DFT results

Formula & Space group & Theory & Result \\
\hline
Zn3MnFe8S16 & P-421c & DFT (r2SCAN) & largest atomic moment 4.04 μB; magnetisation 0.10 T; lead of parallel spins over the best other order -481 meV per magnetic atom \\
RuBa$_3$P$_3$ & P-1 & DFT (r2SCAN) & density 5.19 g/cm³; energy above competing phases 91 meV/atom; cohesive energy 4.34 eV/atom; states at Fermi level 0.19 per eV per atom \\